Computed values

According to TPSS, hexagonal LiRuN (space group P63mc) has a ΔEf of 0.00 eV/atom.
According to LAK, orthorhombic BaPbTi2O6 (space group Pmm2) (remark: doubtful: it includes the strain energy of another functional's geometry) has a ΔEf of -3.04 eV/atom.
According to LDA, orthorhombic NaBiSTe (space group Pmm2) (remark: doubtful: it includes the strain energy of another functional's geometry) has a ΔEf of -0.55 eV/atom.
According to rev-vdW-DF2, trigonal Zn2Sb2O5 (space group P-3m1) has a ΔEf of -1.13 eV/atom.
At the TPSS level, tetragonal LaYFe2O6 (space group P4/mmm) (remark: doubtful: it includes the strain energy of another functional's geometry) shows a ΔEf of -2.36 eV/atom.
At the PBE level, orthorhombic Tm2RuCo2Ga9 (space group Cmcm) shows a ΔEf of -0.48 eV/atom.
At the PET-OMat-S (machine-learned potential) level, hexagonal TaNbVN3 (space group P-6) shows a ΔEf of -1.02 eV/atom.
At the PBE level, MgCd4S5 (space group R3m) shows a ΔEf of -0.79 eV/atom.